GGA-PBEsol run on AlGa2P3 (Cm), +2% biaxial strain parallel to (010) finished: electron effective mass m* = 0.28 m0
r²SCAN run on Bi4Sc5S (Immm) finished: formation energy per atom = -1.0 eV per atom
v2-sregTM run on Ni2PtFe (P4/mmm) finished: total magnetic moment per atom = 1.2 μ_B/atom
mBEEF run on NiCo4Ti (F-43m) (remark: doubtful) finished: atomic volume = 12 A^3/atom
PET-OMAD-S (machine-learned potential) run on GaIn6P4As3 (R3m) finished: elastic constant C44 = 25.85 GPa, Hill-averaged Poisson ratio = 0.292, empirical Vickers hardness estimate = 4.498 GPa, polycrystalline P-wave velocity = 4.465 km/s, speed of sound (shear waves, polycrystal) = 2.421 km/s, ΘD (elastic) = 272.0 K
r2SCAN+D3(BJ) run on InSbSSe2 (P3m1), -1% uniaxial strain along [11-20] finished: calculated minimum direct energy gap = 0.706 eV
r²SCAN run on BiFe2Sr2PN (Cm) finished: total magnetic moment per atom = 0.0 μ_B/atom
MACE-MPA-0 (machine-learned potential) run on CuAg3Co3 (Cm) finished: frequency of the lowest Γ-point optical mode (negative values denote imaginary frequencies) = 49.36 1/cm